trigonal cesium lithium hafnium fluoride CsLiHfF6 (P-31c, trigonal); DFT-r2SCAN; average volume per atom 18.5 Å^3/atom